## Nb3MoCo12 [P4/mmm], +2% biaxial strain in the (001) plane
DFT-PBE results
strain normal to the (001) plane: -1.797 %

## Sr2CaTi2O7 [I4mm, #107], biaxially strained by +2.25% in the (100) plane
rigid-ion Morse (force field) results
energy relative to the unstrained cell: 9.002 meV/atom
mean in-plane stress, positive in tension: 4.854 GPa

## CdZn5S6 [P3m1, #156], at 1 GPa
PBE+D3(BJ) results
hole mass (harmonic mean over directions): 0.609 m_e

## TaNbV [Imma, #74]
PET-OMat-S (machine-learned potential) results
lowest optical phonon at the zone centre (negative if imaginary): 122.4 cm⁻¹

## Bi4Se3Te3 [Pm, #6], biaxially strained by +1.5% in the (001) plane
PBE+D3(BJ) results
lattice constant a: 11.99 Å
lattice constant b: 4.295 Å
lattice constant c: 12.01 Å
density: 7.816 g/cm³
mean distance to the nearest neighbour: 2.891 Å
shortest distance from Te to its first shell of neighbours: 2.944 Å

## SnGeTe2, 2D form, +4% in-plane biaxial strain
PET-MAD-S 1.6 (machine-learned potential) results
remark: doubtful: it relaxed to a cell whose proportions differ from the given one's by over 8%
energy relative to the unstrained cell: 18.90 meV/atom
mean in-plane stress, positive in tension: 1.322 N/m

## RhCo [P-6m2]
PET-OMat-S (machine-learned potential) results
elastic constant C44: 90.16 GPa

## La3YO6 [Cm, #8], +2% biaxial (001) strain at constant perpendicular cell length
DFT-PBEsol results
mean electron mass: 1.20 m_e

## Sn3Si7 [R3m, #160], biaxially strained by -3% in the (0001) plane
DFT-PBEsol results
volume: 22.9 Å³/atom

## TaNb2C3 [Immm, #71], biaxially strained by -1% in the (001) plane
DFT (LDA) results
longest distance from Ta to its first shell of neighbours: 2.192 Å
strain normal to the (001) plane: 0.658 %

## Ge5SiN8 [R-3m, #166]
PET-MAD-S 1.6+D3(BJ) (machine-learned potential) results
volume: 9.5 Å³/atom

## SrPbZrTiO6 [Pm]
DFT-PBE results
remark: doubtful
mean electron mass: 0.98 m_e

## HfZrGe2O8 [I-4]
DFT-r2SCAN results
energy of formation: -2.88 eV/atom

## RbNaH2 [P4/mmm, #123]
PBE0 results
calculated band gap: 3.71 eV

## Al2TeSe [R3m, #160]
PBE+D3(BJ) results
elastic constant C13: 10.81 GPa
elastic constant C33: 33.55 GPa
elastic constant C44: 9.18 GPa

## Pt2SSe3 [P21/m, #11], -0.5% uniaxial deformation along [001]
PBE+D3(BJ) results
longest distance from Pt to its first shell of neighbours: 2.527 Å
mean transverse strain: 0.205 %

## MgCdSe2 [P63mc, #186], fixed MgZnSe2 cell
HSE06@PBE results
calculated band gap: 2.44 eV

## Ge3Hf3N8 [Pm, #6]
DFT (LDA) results
mean distance from the Hf site to its 4 nearest neighbours: 2.005 Å

## fcc Y [Fm-3m, #225]
revTPSS results
bulk modulus: 40 GPa
experimental value: Y (P63/mmc): bulk modulus 41 GPa (298 K)

## SrMnO3 [I4/mcm, #140]
DFT-PBE results
largest spin moment on one atom: 2.525 μB
experimental value: SrMnO3 (cubic, Pm-3m): ordered moment 2.6 μB (for Mn, 77 K)

## Sn3S5Se [P3m1, #156], +3% uniaxial deformation along [0001]
HSE06@PBE results
calculated smallest direct gap: 1.943 eV

## AuGaSe2 [P3m1, #156]
PET-OMat-S (machine-learned potential) results
volume: 26.4 Å³/atom

## ZnV2O6 [C2, #5], +1.5% uniaxial deformation along [001]
DFT-PBE results
remark: doubtful
hole mass (harmonic mean over directions): 2.768 m_e

## KLaHf2O6 [P4/mmm, #123], at 1.5 GPa
PBEsol+D3(BJ)-ATM results
remark: without LO-TO splitting
top optical phonon: 801 cm-1